DFT results

According to r2SCAN, Na7Ti16O32 (Pm) (remark: the magnetic order is undecided) has a magnetic moment per atom of 0.1 μB/atom.
At the r2SCAN level, La2CuSb4 (P-4m2) shows a magnetic moment per atom of 0.0 μB/atom.
According to r2SCAN+rVV10, BaThCl6 (P-6) has a magnetic moment per atom of 0.0 μB/atom.
According to r2SCAN, hexagonal Cu₂Si (P6̄2m) has a magnetic moment per atom of 0.0 μB/atom.
At the r2SCAN+U level, triclinic Ca₁₆Mo₁₅SiO₄₈ (P1̄) shows a magnetic moment per atom of 0.0 μB/atom.
At the r2SCAN level, monoclinic Ag₈Mg₃Ga₄IrF₂₈ (Pm) shows a magnetic moment per atom of 0.0 μB/atom.
At the HSE06+D3 level, triclinic Cu₂ZnSiTe₂S₂ (P1) shows a magnetic moment per atom of 0.0 μB/atom.
At the r2SCAN level, TaON (I41md) shows a magnetic moment per atom of 0.0 μB/atom.
At the r2SCAN+rVV10 level, hexagonal NaBeAs (P6₃/mmc) shows a magnetic moment per atom of 0.0 μB/atom.
At the r2SCANh level, cubic Sr₆SnO₈ (Fm3̄m) shows a magnetic moment per atom of 0.0 μB/atom.
At the HSE06 level, hexagonal Sr₃Ta₆Si₄O₂₆ (P6̄2m) shows a magnetic moment per atom of 0.0 μB/atom.
According to r2SCAN+U, Cu16In7RhO32 (C2) has a magnetic moment per atom of 0.0 μB/atom.